## the reaction Ir(EtCp)(chd)* → Ir(chd)* + (EtCp)* on Ir(211) precovered with 7.7 O per nm², 1.82 nm² cell, chd: 1,3-cyclohexadiene
rev-vdW-DF2 results
remark: this method missed its lab check on clean surfaces' barriers; an adsorbate's ring lies on the surface, and has nearly left its metal; the barrier may be too high, as the path starts above the reactants' lowest state
activation barrier from the adsorbed reactant: 0.54 eV

## SiCl2OC(CH3)(CHC(CH3)(O))(ads) → acac(ads) + SiCl2(ads) on CoSi2(110) (Co/Si-terminated), acac: acetylacetonate
RPBE//rev-vdW-DF2 results
activation barrier from the adsorbed reactant: 0.30 eV

## bond-breaking step RhF6* → RhF5* + F* on aluminum-precovered rhodium (111), 11.9 Al nm⁻², slab area 1.01 × 10⁻¹⁴ cm² per cell
r2SCAN+rVV10//rev-vdW-DF2 results
remark: the same calculation in rev-vdW-DF2 missed its lab check on clean surfaces' barriers; it may split as it lands; the search may have missed a lower arrangement of the layer; the slab's lower magnetic state isn't used; further bonds break past the saddle
activation barrier from the adsorbed reactant: 0.08 eV

## surface step chd* → cyclo[CH2CHCHCHCHCH]* + H* on the Mo(110) surface carrying 8.0 preadsorbed Cl per nm², 1.12 nm² cell, chd: 1,3-cyclohexadiene
rev-vdW-DF2 results
remark: this method missed its lab check on clean surfaces' barriers; the barrier may be too low, as DFT didn't follow the whole path
activation barrier from the adsorbed reactant: 1.22 eV
energy of the transition state relative to the gas-phase reactant: 0.83 eV

## the reaction Al(Me-amd)* → Al* + Me-amd* on Al-terminated Ni2Al3(10-11), Me-amd: N,N'-dimethylacetamidinate
optB88-vdW//rev-vdW-DF2 results
remark: the same calculation in rev-vdW-DF2 missed its lab check
activation barrier from the adsorbed reactant: 0.63 eV

## the reaction Ni(tmeda)(CH3)Cl* → Ni(tmeda)Cl* + CH3* on Al-terminated NiAl(100), tmeda: tetramethylethylenediamine
RPBE//rev-vdW-DF2 results
remark: a bond is so stretched that an adsorbate may be little more than its pieces; the saddle has no imaginary mode on a rigid slab
activation barrier from the adsorbed reactant: 0.31 eV

## OC(O)CC(O)O(ads) → CC(O)O(ads) + CO2(ads) on Pt(111)
rev-vdW-DF2 results
remark: this method missed its lab check
activation barrier from the adsorbed reactant: 0.75 eV

## elementary step HI* → H* + I* on the Si-terminated TaSi2(10-12) surface bearing 7.9 pre-adsorbed Si per nm², slab area 1.53 × 10⁻¹⁴ cm² per cell
RPBE//rev-vdW-DF2 results
remark: the reactant is unbound in this method, so this means little
activation barrier from the adsorbed reactant: 0.12 eV

## CH3CHCH2* → CH3CHCH* + H* on Si/Ti-terminated Ti5Si3(0001)
r2SCAN+rVV10//rev-vdW-DF2 results
remark: the same calculation in rev-vdW-DF2 missed its lab check; run without spin, with rev-vdW-DF2's change with spin added; the program warned about an electronic state
activation barrier from the adsorbed reactant: 0.71 eV
energy of the transition state relative to the gas-phase reactant: -1.30 eV

## bond scission of adsorbed SiH3SiHSiH3 that gives SiH3SiH* and SiH3* on the Si-terminated (110) surface of Mo5Si3
optB88-vdW//rev-vdW-DF2 results
remark: the same calculation in rev-vdW-DF2 missed its lab check
activation barrier from the adsorbed reactant: 0.37 eV

## reaction Ir(C2H4)2(Cp)* → Ir(cyclo[CCHCHCHCH])(C2H4)2* + H* on Si-terminated IrSi(011) (axes b < a < c)
optB88-vdW//rev-vdW-DF2 results
remark: the same calculation in rev-vdW-DF2 missed its lab check; the barrier may be far too high, as the path may not begin at the reactant's lowest pose
activation barrier from the adsorbed reactant: 1.15 eV

## AlH(CH3)2I(ads) → AlH(CH3)I(ads) + CH3(ads) on Al/Cu-terminated θ CuAl2(101)
optB88-vdW//rev-vdW-DF2 results
remark: the same calculation in rev-vdW-DF2 missed its lab check; a bond is so stretched that an adsorbate may be little more than its pieces; the surface itself rearranges; the barrier may be far too high, as the path may not begin at the reactant's lowest pose
activation barrier from the adsorbed reactant: 0.88 eV